Calculated properties

With r²SCAN, we obtain for V6MoRh5 [P2/m, #10] a largest spin moment within a sphere of 0.74 μB and a best other order less best altermagnet of -6.5 meV per magnetic atom.
Calculations on Pd12Cu3Au [P4/mmm, #123] with r²SCAN yield an elastic constant (C11) of 218 GPa, an elastic constant (C12) of 159 GPa, an elastic constant (C13) of 160 GPa, an elastic constant (C33) of 216 GPa, an elastic constant (C44) of 72.2 GPa and an elastic constant (C66) of 73.7 GPa.